compound & symmetry & system & theory & remark & result \\
\hline
ruthenium aluminide & Pm-3m, cubic & Al-site Sn & RPBE on r2SCAN geometries & not checked against measurements & solution energy (against bulk Sn and bulk Al) 1.29 eV \\
Ta2N & P-31m & Li on Ta's site & optB86b-vdW on r2SCAN geometries & not checked against measurements & solution energy (against bulk Li and bulk Ta) 0.96 eV \\
interstitial La in organosilicate glass (SiCOH) with a methyl-to-Si ratio of 1 & - & defect charge +2, E_F at mid-gap, mean over cells (lowest-energy site in each) & HSE06 on r2SCAN geometries & not checked against measurements; the glass is a bond-switching model & solution energy (against a free La atom) -3.02 eV \\
Ru interstitial in a-Ti42Si8N50 & - & inserted into the largest voids, then relaxed, average over sites & RPBE on r2SCAN geometries & not checked against measurements; a learned potential made the glass & solution energy (against bulk Ru) 0.92 eV \\
Cd interstitial in a-InGaZnO4 & - & defect charge +2, E_F at mid-gap, mean over cells (lowest-energy site in each) & r2SCAN+rVV10 on r2SCAN geometries & not checked against measurements; a learned potential made the glass; the glass settled further in some cells & solution energy (against bulk Cd) -2.27 eV; solution energy (against a free Cd atom) -3.61 eV \\
niobium & Im-3m, cubic & Al substitutional & DFT-r2SCAN & not checked against measurements & solution energy (against bulk Al) -0.83 eV \\
organosilicate glass (SiCOH) with CH2 as a quarter of its bridges (modelled as Si32C16O48H32) & - & one CH4 molecule, at one cell's lowest site, centred 2.9 Å from the nearest atom of the undisturbed glass, closest contact H to H 2.57 Å & r2SCAN+rVV10 & not checked against measurements; the glass is a bond-switching model & solution energy (from the free gas, negative if bound) -0.31 eV; zero-point correction to the solution energy 0.03 eV \\
titanium disilicide & Fddd, orthorhombic & Mn interstitial & DFT-r2SCAN & not checked against measurements & solution energy (against bulk Mn) 2.39 eV \\
an extra Ru atom in amorphous sp²-bonded BN & - & charge 0, mean over cells' lowest sites & DD-PBE0 on r2SCAN geometries & not checked against measurements; the glass is a bond-switching model; the glass settled further in some cells & solution energy (against a free Ru atom) -3.31 eV \\
CoSi & P213 & F trapped at a vacancy of Co, F next to 1 Si, including the vacancy's formation, F taken from HF with release of H2, removed Co referred to the pure element & r2SCAN+rVV10 on rescaled r2SCAN geometries & not checked against measurements & solution energy (without zero-point energy) 4.00 eV; solution energy (with zero-point energy from r2SCAN) 3.94 eV \\
TiAl3 & I4/mmm & Zn on Al's site, the lowest of the inequivalent sites, rich limits set by the pure elements or spontaneous vacancies, ignoring other compounds & RPBE on r2SCAN geometries & not checked against measurements & solution energy (Ti-rich, Zn from bulk Zn) -0.02 eV; solution energy (Al-rich, Zn from bulk Zn) 0.50 eV \\
Mo & Im-3m & Fe on Mo's site & optB86b-vdW on r2SCAN geometries & not checked against measurements & solution energy (against bulk Fe) 0.61 eV \\
an extra Pt atom in amorphous W2N & - & relaxed from the largest voids, mean over sites & PBEsol on r2SCAN geometries & not checked against measurements; a learned potential made the glass & solution energy (against bulk Pt) -0.11 eV \\
OH-containing amorphous SiO2 (OH/Si molar ratio 1/6, cell composition Si36O75H6) & - & one N2 molecule, min.-energy site, 1 cell, d(center–nearest atom) = 3.23 Å in pristine glass, min. contact d(N···O) = 3.16 Å & rev-vdW-DF2 on r2SCAN+rVV10 geometries & not checked against measurements; the glass is a bond-switching model & solution energy (from the free gas, negative if bound) -0.29 eV \\
Sb interstitial in a-WN & - & inserted into the largest voids, then relaxed, average over sites & PBEsol on r2SCAN geometries & not checked against measurements; a learned potential made the glass; the glass settled further at some sites & solution energy (against bulk Sb) 1.38 eV \\
titanium carbide & Fm-3m, cubic & Ti-site Zn, chemical potentials bounded by the elemental phases or spontaneous vacancy formation, competing compounds not considered & PBEsol on r2SCAN geometries & not checked against measurements & solution energy (Ti-rich, Zn from bulk Zn) 5.25 eV; solution energy (C-rich, Zn from bulk Zn) 4.58 eV \\